Computed values

DFT-HSE06 predicts that Fe2Co3Ge(10-10) surface (space group P-3m1) (d_slab = 3.4 Å) (remark: doubtful: it includes the strain energy of another functional's geometry) has a surface energy per unit area of 2.60 J/m2. rev-vdW-DF2 predicts that the (101) surface of La2Sb (space group P4/nmm) (8.2 Å film) has a density of states within about 0.2 eV of the Fermi energy of 1.451 states/eV per atom. MS-PBEl predicts that ordered Hf0.5Zr1.5Pd (space group P4mm) has a density of states within about 0.2 eV of the Fermi energy of 0.680 states/eV per atom. r²SCAN+SOC predicts that the point defect V_Sb[0] (next to 2 Ir and 8 Zr) in Zr10IrSb5 (space group C2) (32 atoms per supercell) has a density of states within about 0.4 eV of the Fermi energy of 0.809 states/eV per atom. MS-PBEl predicts that TiCoAl (space group Cmcm) has a theoretical Eg of 0.00 eV. DFT-r2SCAN gives NbOBr2 (space group P-1) a theoretical minimum direct energy gap of 1.212 eV. PET-OMat-S (machine-learned potential) gives MgScZnIn(1 1 0) surface (space group F-43m) (d_slab = 16.8 Å) a surface energy per unit area of 0.71 J/m2. rVV10 predicts that a two-dimensional crystal of ordered In0.5Ga0.5S0.5Te0.5 (space group P-3m1) (1 ML) has an energy of cleavage of 0.34 J/m2. DFT-HSE06 predicts that Ti8Al2C3NO2 (space group Cm) (remark: doubtful: it includes the strain energy of another functional's geometry) has an enthalpy of formation of -1.48 eV/atom. PBE0-1/3 gives Ge substituting for O in ceria (CeO2) (space group Fm-3m) (6.25% Ge) (remark: doubtful) a theoretical largest eigenvalue gap in the neighborhood of the Fermi level of 2.431 eV. When undoped CeO2 (Fm-3m) is measured, the band gap is 3.19 eV. DFT-r2SCAN predicts that the point defect Ga_Cr[0] in Zn2Cr3GaSe8 (space group R-3m) (relative to the pure elements, supercell of 28 atoms) (remark: not the ground state) has an E_form of 0.85 eV. DFT-r2SCAN gives ordered Sn0.6Si0.1Ge0.3 (space group Imm2) a bulk modulus K of 52 GPa. DFT-PBEsol predicts that CaPtGe(1 0 0) surface (space group Imm2) (d_slab = 6.5 Å) has a surface energy per unit area of 1.20 J/m2. DFT-PBEsol gives Cd4FeOSe4 (space group I-4) a density of states within about 0.4 eV of the Fermi energy of 0.315 states/eV per atom, a spin polarisation of the electronic states near the Fermi level of -93.77 % and a largest local spin magnetic moment μ_spin of 3.205 μ_B. DFT (LDA) predicts that MgCdZn2Se2S2 (space group Cm) (remark: doubtful: it includes the strain energy of another functional's geometry) has a ΔE_mix vs. R3m MgCdZn2S4 and R3m MgCdZn2Se4 of 4.897 meV atom⁻¹. DFT-PBEsol gives a neutral Rb-on-Sr antisite in Rb2SrCaAs2 (space group P-4m2) (24-atom cell, from the pure elements) an E_form of 2.65 eV.